Mg₄NiO₅ (P6₃/mmc, no. 194) (temperature: 300) was studied in Boltzmann equation in PET-OMat, on a structure that the potential relaxed and DFT didn't, where its directionally averaged lattice contribution to the thermal conductivity at 300 K (MLFF + BTE) equals 14.01 W/m·K, its isotropic average of κl at 300 K in the absence of isotopic disorder (MLFF-based Boltzmann transport calculation) equals 15.28 W/m·K, its mean ratio of phonon linewidth to phonon frequency at 300 K from the Boltzmann equation with MLIP force constants equals 1.20 %, its ratio of coherences' conductivity κC to total lattice thermal conductivity at 300 K (Boltzmann equation, machine-learned force field) equals 4.91 %, its 4ph share of the total scattering rate of heat-carrying phonons at 300 K (phonon BTE with an ML potential) equals 10.0 % and its MLIP-BTE mean free path Λ50 at 50% thermal conductivity accumulation at 300 K equals 12.0 nm. Within Boltzmann equation in PET-MAD, on a structure that the potential relaxed and DFT didn't, K₂LiAsO₄ (Pbca, no. 61) (temperature: 300) is found to have a directionally averaged lattice contribution to the thermal conductivity at 300 K (MLFF + BTE) of 0.77 W/m·K, a BTE-calculated κ_latt in the direction of easiest heat flow at 300 K (ML interatomic potential) of 0.97 W/m·K, a κL along the lowest-κ direction at 300 K (MLIP, BTE) of 0.62 W/m·K, a ratio of maximum to minimum directional lattice thermal conductivity at 300 K from the Boltzmann transport equation with a machine learning interatomic potential of 1.56, an isotropic average of κl at 300 K in the absence of isotopic disorder (MLFF-based Boltzmann transport calculation) of 0.78 W/m·K and a mean ratio of phonon linewidth to phonon frequency at 300 K from the Boltzmann equation with MLIP force constants of 6.20 %. MgHgZnP₂ (I4₁/acd, no. 142) (temperature: 300) was studied in Boltzmann equation in PET-MAD, on a structure that the potential relaxed and DFT didn't, where its directionally averaged lattice contribution to the thermal conductivity at 300 K (MLFF + BTE) equals 0.41 W/m·K, its BTE-calculated κ_latt in the direction of easiest heat flow at 300 K (ML interatomic potential) equals 0.41 W/m·K, its κL along the lowest-κ direction at 300 K (MLIP, BTE) equals 0.40 W/m·K, its ratio of maximum to minimum directional lattice thermal conductivity at 300 K from the Boltzmann transport equation with a machine learning interatomic potential equals 1.02, its isotropic average of κl at 300 K in the absence of isotopic disorder (MLFF-based Boltzmann transport calculation) equals 0.41 W/m·K and its mean ratio of phonon linewidth to phonon frequency at 300 K from the Boltzmann equation with MLIP force constants equals 5.81 %. Within Boltzmann equation in PET-MAD, on a structure that the potential relaxed and DFT didn't, Be₃N₂ (P6₃/mmc, no. 194) (temperature: 300, grain: 20) is found to have a directionally averaged lattice contribution to the thermal conductivity at 300 K (MLFF + BTE) of 19.41 W/m·K, a BTE-calculated κ_latt in the direction of easiest heat flow at 300 K (ML interatomic potential) of 20.94 W/m·K, a κL along the lowest-κ direction at 300 K (MLIP, BTE) of 18.65 W/m·K, a ratio of maximum to minimum directional lattice thermal conductivity at 300 K from the Boltzmann transport equation with a machine learning interatomic potential of 1.12, an isotropic average of κl at 300 K in the absence of isotopic disorder (MLFF-based Boltzmann transport calculation) of 19.62 W/m·K and a mean ratio of phonon linewidth to phonon frequency at 300 K from the Boltzmann equation with MLIP force constants of 2.90 %. Within Boltzmann equation in PET-MAD, on a structure that the potential relaxed and DFT didn't, KLuMg6Se2S6 (P-3m1) (temperature: 300) is found to have a directionally averaged lattice contribution to the thermal conductivity at 300 K (MLFF + BTE) of 8.41 W/m·K, a BTE-calculated κ_latt in the direction of easiest heat flow at 300 K (ML interatomic potential) of 11.57 W/m·K, a κL along the lowest-κ direction at 300 K (MLIP, BTE) of 2.09 W/m·K, a ratio of maximum to minimum directional lattice thermal conductivity at 300 K from the Boltzmann transport equation with a machine learning interatomic potential of 5.54, an isotropic average of κl at 300 K in the absence of isotopic disorder (MLFF-based Boltzmann transport calculation) of 8.78 W/m·K and a mean ratio of phonon linewidth to phonon frequency at 300 K from the Boltzmann equation with MLIP force constants of 0.90 %. Within Boltzmann equation in PET-MAD, on a structure that the potential relaxed and DFT didn't, SrLa₃BiSi₃O₁₃ (P2₁, no. 4) (temperature: 300) is found to have a directionally averaged lattice contribution to the thermal conductivity at 300 K (MLFF + BTE) of 0.90 W/m·K, a BTE-calculated κ_latt in the direction of easiest heat flow at 300 K (ML interatomic potential) of 0.95 W/m·K, a κL along the lowest-κ direction at 300 K (MLIP, BTE) of 0.82 W/m·K, a ratio of maximum to minimum directional lattice thermal conductivity at 300 K from the Boltzmann transport equation with a machine learning interatomic potential of 1.17, an isotropic average of κl at 300 K in the absence of isotopic disorder (MLFF-based Boltzmann transport calculation) of 0.91 W/m·K and a mean ratio of phonon linewidth to phonon frequency at 300 K from the Boltzmann equation with MLIP force constants of 5.45 %. BeSnP2 (Pmc21) (temperature: 300) was studied in Boltzmann equation in PET-MAD, on a structure that the potential relaxed and DFT didn't, where its directionally averaged lattice contribution to the thermal conductivity at 300 K (MLFF + BTE) equals 34.47 W/m·K, its BTE-calculated κ_latt in the direction of easiest heat flow at 300 K (ML interatomic potential) equals 50.35 W/m·K, its κL along the lowest-κ direction at 300 K (MLIP, BTE) equals 26.08 W/m·K, its ratio of maximum to minimum directional lattice thermal conductivity at 300 K from the Boltzmann transport equation with a machine learning interatomic potential equals 1.93, its isotropic average of κl at 300 K in the absence of isotopic disorder (MLFF-based Boltzmann transport calculation) equals 40.15 W/m·K and its mean ratio of phonon linewidth to phonon frequency at 300 K from the Boltzmann equation with MLIP force constants equals 0.34 %. Within Boltzmann equation in PET-MAD, on a structure that the potential relaxed and DFT didn't, CuPd₃O₄ (Cmmm, no. 65) (temperature: 300) is found to have a directionally averaged lattice contribution to the thermal conductivity at 300 K (MLFF + BTE) of 45.17 W/m·K, a BTE-calculated κ_latt in the direction of easiest heat flow at 300 K (ML interatomic potential) of 53.70 W/m·K, a κL along the lowest-κ direction at 300 K (MLIP, BTE) of 36.60 W/m·K, a ratio of maximum to minimum directional lattice thermal conductivity at 300 K from the Boltzmann transport equation with a machine learning interatomic potential of 1.47, an isotropic average of κl at 300 K in the absence of isotopic disorder (MLFF-based Boltzmann transport calculation) of 48.75 W/m·K and a mean ratio of phonon linewidth to phonon frequency at 300 K from the Boltzmann equation with MLIP force constants of 0.60 %. ZrGeO4 (I41/a) (temperature: 300, grain: 20) was studied in Boltzmann equation in PET-MAD, on a structure that the potential relaxed and DFT didn't, where its directionally averaged lattice contribution to the thermal conductivity at 300 K (MLFF + BTE) equals 12.94 W/m·K, its BTE-calculated κ_latt in the direction of easiest heat flow at 300 K (ML interatomic potential) equals 15.02 W/m·K, its κL along the lowest-κ direction at 300 K (MLIP, BTE) equals 8.77 W/m·K, its ratio of maximum to minimum directional lattice thermal conductivity at 300 K from the Boltzmann transport equation with a machine learning interatomic potential equals 1.71, its isotropic average of κl at 300 K in the absence of isotopic disorder (MLFF-based Boltzmann transport calculation) equals 13.24 W/m·K and its mean ratio of phonon linewidth to phonon frequency at 300 K from the Boltzmann equation with MLIP force constants equals 1.12 %. Within Boltzmann equation in PET-OMat, on a structure that the potential relaxed and DFT didn't, CuZnO₂ (I4/mcm, no. 140) (temperature: 300) is found to have a directionally averaged lattice contribution to the thermal conductivity at 300 K (MLFF + BTE) of 11.65 W/m·K, a BTE-calculated κ_latt in the direction of easiest heat flow at 300 K (ML interatomic potential) of 12.07 W/m·K, a κL along the lowest-κ direction at 300 K (MLIP, BTE) of 11.44 W/m·K, a ratio of maximum to minimum directional lattice thermal conductivity at 300 K from the Boltzmann transport equation with a machine learning interatomic potential of 1.06, an isotropic average of κl at 300 K in the absence of isotopic disorder (MLFF-based Boltzmann transport calculation) of 11.97 W/m·K and a mean ratio of phonon linewidth to phonon frequency at 300 K from the Boltzmann equation with MLIP force constants of 2.24 %. La₂BiTh₂O₃NTe (Pmm2, no. 25) (temperature: 300) was studied in Boltzmann equation in PET-MAD, on a structure that the potential relaxed and DFT didn't, where its directionally averaged lattice contribution to the thermal conductivity at 300 K (MLFF + BTE) equals 7.15 W/m·K, its BTE-calculated κ_latt in the direction of easiest heat flow at 300 K (ML interatomic potential) equals 9.93 W/m·K, its κL along the lowest-κ direction at 300 K (MLIP, BTE) equals 1.59 W/m·K, its ratio of maximum to minimum directional lattice thermal conductivity at 300 K from the Boltzmann transport equation with a machine learning interatomic potential equals 6.24, its isotropic average of κl at 300 K in the absence of isotopic disorder (MLFF-based Boltzmann transport calculation) equals 7.22 W/m·K and its mean ratio of phonon linewidth to phonon frequency at 300 K from the Boltzmann equation with MLIP force constants equals 1.20 %. Within Boltzmann equation in PET-MAD, on a structure that the potential relaxed and DFT didn't, CaGeO₃ (Pnma, no. 62) (temperature: 300, grain: 20) is found to have a directionally averaged lattice contribution to the thermal conductivity at 300 K (MLFF + BTE) of 8.68 W/m·K, a BTE-calculated κ_latt in the direction of easiest heat flow at 300 K (ML interatomic potential) of 9.37 W/m·K, a κL along the lowest-κ direction at 300 K (MLIP, BTE) of 7.99 W/m·K, a ratio of maximum to minimum directional lattice thermal conductivity at 300 K from the Boltzmann transport equation with a machine learning interatomic potential of 1.17, an isotropic average of κl at 300 K in the absence of isotopic disorder (MLFF-based Boltzmann transport calculation) of 8.78 W/m·K and a mean ratio of phonon linewidth to phonon frequency at 300 K from the Boltzmann equation with MLIP force constants of 2.04 %. RbNaCaI₄ (Pnma, no. 62) (temperature: 300) was studied in Boltzmann equation in PET-MAD, on a structure that the potential relaxed and DFT didn't, where its directionally averaged lattice contribution to the thermal conductivity at 300 K (MLFF + BTE) equals 0.39 W/m·K, its BTE-calculated κ_latt in the direction of easiest heat flow at 300 K (ML interatomic potential) equals 0.66 W/m·K, its κL along the lowest-κ direction at 300 K (MLIP, BTE) equals 0.25 W/m·K, its ratio of maximum to minimum directional lattice thermal conductivity at 300 K from the Boltzmann transport equation with a machine learning interatomic potential equals 2.66, its isotropic average of κl at 300 K in the absence of isotopic disorder (MLFF-based Boltzmann transport calculation) equals 0.39 W/m·K and its mean ratio of phonon linewidth to phonon frequency at 300 K from the Boltzmann equation with MLIP force constants equals 5.70 %. Within Boltzmann equation in PET-MAD, on a structure that the potential relaxed and DFT didn't, MgGa₂GeN₄ (I4̄, no. 82) (temperature: 300) is found to have a directionally averaged lattice contribution to the thermal conductivity at 300 K (MLFF + BTE) of 83.43 W/m·K, a BTE-calculated κ_latt in the direction of easiest heat flow at 300 K (ML interatomic potential) of 83.71 W/m·K, a κL along the lowest-κ direction at 300 K (MLIP, BTE) of 82.86 W/m·K, a ratio of maximum to minimum directional lattice thermal conductivity at 300 K from the Boltzmann transport equation with a machine learning interatomic potential of 1.01, an isotropic average of κl at 300 K in the absence of isotopic disorder (MLFF-based Boltzmann transport calculation) of 91.22 W/m·K and a mean ratio of phonon linewidth to phonon frequency at 300 K from the Boltzmann equation with MLIP force constants of 0.38 %. RbCdSb (Pbca, no. 61) (temperature: 300) was studied in Boltzmann equation in PET-MAD, on a structure that the potential relaxed and DFT didn't, where its directionally averaged lattice contribution to the thermal conductivity at 300 K (MLFF + BTE) equals 0.60 W/m·K, its BTE-calculated κ_latt in the direction of easiest heat flow at 300 K (ML interatomic potential) equals 0.83 W/m·K, its κL along the lowest-κ direction at 300 K (MLIP, BTE) equals 0.35 W/m·K, its ratio of maximum to minimum directional lattice thermal conductivity at 300 K from the Boltzmann transport equation with a machine learning interatomic potential equals 2.35, its isotropic average of κl at 300 K in the absence of isotopic disorder (MLFF-based Boltzmann transport calculation) equals 0.61 W/m·K and its mean ratio of phonon linewidth to phonon frequency at 300 K from the Boltzmann equation with MLIP force constants equals 3.10 %. Na₂PbNiO₄ (C2/m, no. 12) (temperature: 300) was studied in Boltzmann equation in PET-OMat, on a structure that the potential relaxed and DFT didn't, where its directionally averaged lattice contribution to the thermal conductivity at 300 K (MLFF + BTE) equals 3.27 W/m·K, its BTE-calculated κ_latt in the direction of easiest heat flow at 300 K (ML interatomic potential) equals 3.39 W/m·K, its κL along the lowest-κ direction at 300 K (MLIP, BTE) equals 3.05 W/m·K, its ratio of maximum to minimum directional lattice thermal conductivity at 300 K from the Boltzmann transport equation with a machine learning interatomic potential equals 1.11, its isotropic average of κl at 300 K in the absence of isotopic disorder (MLFF-based Boltzmann transport calculation) equals 3.27 W/m·K and its mean ratio of phonon linewidth to phonon frequency at 300 K from the Boltzmann equation with MLIP force constants equals 2.78 %.